Task: estimate the DFT (r2SCAN) result for the C_Si–C_Si pair in 4H-SiC (4H polytype, charge +2, C1 symmetry, atom: the defect's C with the longer distance to its nearest C, with 3 C as neighbours) (remark: the structure may be metastable in r2SCAN; the structure changed as it relaxed; further local modes may be missing).
Answer: on-site force constant along the stiffest axis (all other atoms fixed) 30.6 eV/Å², on-site force constant along the intermediate principal axis (all other atoms fixed) 30.1 eV/Å² and lowest eigenvalue of the single-atom Hessian (all other atoms frozen) 19.1 eV/Å²

Q: What does DFT (r2SCAN) give for the Sn_Si–C_Si pair in alpha-quartz SiO2 (charge +1, C1 symmetry, atom: the defect's C, with 3 O as neighbours)?
A: The on-site force constant along the stiffest axis (all other atoms fixed) is 77.3 eV/Å², the on-site force constant along the intermediate principal axis (all other atoms fixed) is 69.6 eV/Å² and the lowest eigenvalue of the single-atom Hessian (all other atoms frozen) is 19.7 eV/Å².

Task: estimate the DFT (r2SCAN) result for C on O's site next to a vacancy of O in monoclinic HfO2 (P21/c) (charge +4, at a 4-fold site of O and a 3-fold site of O, C1 symmetry, atom: the defect's C, with 2 O and 3 Hf as neighbours).
Answer: on-site force constant along the stiffest axis (all other atoms fixed) 31.3 eV/Å², on-site force constant along the intermediate principal axis (all other atoms fixed) 10.3 eV/Å² and lowest eigenvalue of the single-atom Hessian (all other atoms frozen) 8.91 eV/Å²

Task: estimate the DFT (r2SCAN) result for B on Si's site next to interstitial H in diamond cubic Si (Fd-3m) (charge 0, C3v symmetry, atom: the defect's H, with 1 B and 1 Si as neighbours).
Answer: on-site force constant along the stiffest axis (all other atoms fixed) 14.5 eV/Å², on-site force constant along the intermediate principal axis (all other atoms fixed) 0.54 eV/Å², lowest eigenvalue of the single-atom Hessian (all other atoms frozen) 0.53 eV/Å² and harmonic ZPE(H) − ZPE(D) 49 meV